Computed values

PBE predicts that a Va_Ti× center in thiospinel LiTi2S4 (supercell of 28 atoms) has an average DOS within approximately ±0.4 eV of the Fermi level of 0.129 states/eV per atom. PBE predicts that a P_N center (site 2 of 2) in Ta5NbN3 (Cm) (substituted fraction x = 1/9) has an average DOS within approximately ±0.4 eV of the Fermi level of 0.425 states/eV per atom. r2SCAN gives a Ga_Si center in BaAlSi (P-6m2) (25% Ga-doped) an average DOS within approximately ±0.4 eV of the Fermi level of 0.475 states/eV per atom. revPBE predicts that Si substituting for Sb (site 2 of 2) in In4NSb3 (Amm2) (16.7% Si) has an average DOS within approximately ±0.4 eV of the Fermi level of 0.337 states/eV per atom. rSCAN predicts that a neutral Rh-on-Cu antisite in RhCuAl2 (P4/mmm) (32-atom cell) has an average DOS within approximately ±0.4 eV of the Fermi level of 0.323 states/eV per atom. PBE+D3(BJ) predicts that NbWS2Se2 (Pm) has an average DOS within approximately ±0.4 eV of the Fermi level of 0.380 states/eV per atom. r2SCAN predicts that a Nb_Ti center in ordered Hf0.5Ti0.5B2 (P6/mmm) (substituted fraction x = 1/4) has an average DOS within approximately ±0.4 eV of the Fermi level of 0.155 states/eV per atom. LDA predicts that a Va_Te× center (site 1 of 4) in ZrMoTe4 (P2_1/m) (supercell of 24 atoms) has an average DOS within approximately ±0.4 eV of the Fermi level of 0.526 states/eV per atom. PBE+D3(BJ) gives a Va_Pt× center in Janus PtSSe (supercell of 27 atoms) (remark: doubtful) an average DOS within approximately ±0.4 eV of the Fermi level of 0.261 states/eV per atom. PBEsol gives an Au_Pt center in tetragonal Pt2Si (substituted fraction x = 1/16) an average DOS within approximately ±0.4 eV of the Fermi level of 0.256 states/eV per atom. revTPSS gives a Sn_Al center (next to 8 Al, 2 Ta and 2 Ti) in TiTaAl6 (P4/mmm) (substituted fraction x = 1/24) an average DOS within approximately ±0.4 eV of the Fermi level of 0.280 states/eV per atom. r2SCAN gives a Va_Sn× center in Au5CuSn6 (R-3) (supercell of 24 atoms) an average DOS within approximately ±0.4 eV of the Fermi level of 0.351 states/eV per atom. BLYP predicts that a Fe_V center in Ti2VN3 (I4/mmm) (substituted fraction x = 1/5) has an average DOS within approximately ±0.4 eV of the Fermi level of 0.522 states/eV per atom, a spin polarization around the Fermi energy of 1.01 %, a total spin magnetic moment of the cell of 5.954 μB and a maximum site-projected spin moment of 2.917 μB. r²SCAN+SOC predicts that a Cl_S center (site 3 of 5) in ordered TaMoS2.5Te1.5 (Cm) (substituted fraction x = 1/10) (remark: doubtful) has an average DOS within approximately ±0.4 eV of the Fermi level of 0.339 states/eV per atom. r2SCAN predicts that Cu2Hf3Zr (Cm) has an average DOS within approximately ±0.4 eV of the Fermi level of 0.868 states/eV per atom. r2SCAN predicts that a Sn_Al center (site 3 of 4) in Al2AsN (Cm) (substituted fraction x = 1/16) has an average DOS within approximately ±0.4 eV of the Fermi level of 0.095 states/eV per atom. LAK predicts that a neutral Al interstitial in InAl3C3 (P-6m2) (28-atom cell) has an average DOS within approximately ±0.4 eV of the Fermi level of 0.111 states/eV per atom. r2SCAN predicts that a H_i× center in Sc7Cl10 (C2/m) (supercell of 51 atoms) has an average DOS within approximately ±0.4 eV of the Fermi level of 0.444 states/eV per atom. optB88-vdW predicts that ordered Sn0.5Ge0.5 (F-43m) has an average DOS within approximately ±0.4 eV of the Fermi level of 0.061 states/eV per atom. revTPSS predicts that ordered Si0.125Ge0.875 (R3) has an average DOS within approximately ±0.4 eV of the Fermi level of 0.196 states/eV per atom. LDA gives B2 YCu an average DOS within approximately ±0.4 eV of the Fermi level of 0.711 states/eV per atom. PBE gives BaCuZnAs2 (I-4m2) an average DOS within approximately ±0.4 eV of the Fermi level of 0.402 states/eV per atom. optB88-vdW predicts that Hg substituting for Tl in L12 LaTl3 (Pm-3m) (1 in 24) has an average DOS within approximately ±0.4 eV of the Fermi level of 0.465 states/eV per atom. PBEsol gives a Va_Mo× center (12-fold site) in Mo3Al8 (C2/m) (supercell of 33 atoms) an average DOS within approximately ±0.4 eV of the Fermi level of 0.246 states/eV per atom. revPBE gives Ru6Ga5Al (Pmmm) an average DOS within approximately ±0.4 eV of the Fermi level of 0.800 states/eV per atom. PBE gives a nanosheet of Sn2GeTe2Se4 an average DOS within approximately ±0.4 eV of the Fermi level of 0.324 states/eV per atom and a mixing enthalpy ΔH_mix with respect to Sn2GeSe6 and Sn2GeTe6 in the same 2D structure of 9.082 meV atom⁻¹. PBE gives a Va_C× center (site 1 of 3) in GeC (Imm2) (supercell of 30 atoms) an average DOS within approximately ±0.4 eV of the Fermi level of 0.256 states/eV per atom. PBE gives a Ge_P center in TiPO4 (Cmcm) (16.7% Ge-doped) an average DOS within approximately ±0.4 eV of the Fermi level of 0.212 states/eV per atom. PBEsol predicts that ordered NiSe0.5S0.5 (P3m1) has an average DOS within approximately ±0.4 eV of the Fermi level of 0.685 states/eV per atom. r2SCAN gives a C_N× center in HfWCN (P3m1) (supercell of 36 atoms) an average DOS within approximately ±0.4 eV of the Fermi level of 0.384 states/eV per atom. PBEsol gives a Va_Cu× center in CoCuAl4 (P4/mmm) (supercell of 24 atoms) an average DOS within approximately ±0.4 eV of the Fermi level of 0.459 states/eV per atom. PBE predicts that PtSeTe (P3m1) has an average DOS within approximately ±0.4 eV of the Fermi level of 0.313 states/eV per atom.